Simulation summary

At the r2SCAN level, amorphous In-Ga-Zn oxide (In:Ga:Zn = 4:2:3) (remark: a learned potential made the glass) shows a share of linked metal-oxygen polyhedra that share a corner of 79 %, a share of linked metal-oxygen polyhedra that share an edge of 20 % and a share of linked metal-oxygen polyhedra that share a face of 0 %.
At the r2SCAN level, amorphous InGaZnO4 of low density (5.24 g/cm³) (remark: a learned potential made the glass) shows a share of linked metal-oxygen polyhedra that share a corner of 82 %, a share of linked metal-oxygen polyhedra that share an edge of 18 % and a share of linked metal-oxygen polyhedra that share a face of 0 %.
According to r2SCAN, amorphous In-Ga-Zn oxide (In:Ga:Zn = 2:1:1) (remark: a learned potential made the glass) has a share of linked metal-oxygen polyhedra that share a corner of 77 %, a share of linked metal-oxygen polyhedra that share an edge of 22 % and a share of linked metal-oxygen polyhedra that share a face of 0 %.
At the r2SCAN level, amorphous oxide of indium and hafnium, metal atomic ratio 5:1 (remark: a learned potential made the glass; not checked against measurements) shows a share of linked metal-oxygen polyhedra that share a corner of 65 %, a share of linked metal-oxygen polyhedra that share an edge of 33 % and a share of linked metal-oxygen polyhedra that share a face of 2 %.
At the r2SCAN level, amorphous In-Sn-Zn-O (In:Sn:Zn = 3:1:2) (remark: a learned potential made the glass; not checked against measurements) shows a share of linked metal-oxygen polyhedra that share a corner of 72 %, a share of linked metal-oxygen polyhedra that share an edge of 28 % and a share of linked metal-oxygen polyhedra that share a face of 1 %.